Computed values

| Compound | Symmetry | Functional | Remark | ΔEf [eV atom⁻¹] |
|---|---|---|---|---|
| Zn3S2Se | R3, No. 146 | PET-MAD-S 1.6+D3(BJ) (machine-learned potential) | - | -0.98 |
| HfSSe | Cm, No. 8 | GGA-PBEsol | - | -1.46 |
| CoNi3 | P4/mmm, No. 123 | rSCAN | doubtful: it includes the strain energy of another functional's geometry | 0.08 |
| PbRuSe4 | Cmmm, No. 65 | GGA-PBE | - | 0.06 |
| LiYTe2 | R-3m, No. 166 | PW91 | doubtful: it includes the strain energy of another functional's geometry | -1.34 |
| AgCuCl2 | R-3m | r²SCAN | doubtful: it includes the strain energy of another functional's geometry | -0.52 |
| Li5PH2 | P4/mmm, No. 123 | PET-OMat-S+D3(BJ) (machine-learned potential) | - | -0.51 |
| MoCo | P4/mmm, No. 123 | DFT-LDA | doubtful: it includes the strain energy of another functional's geometry | 0.16 |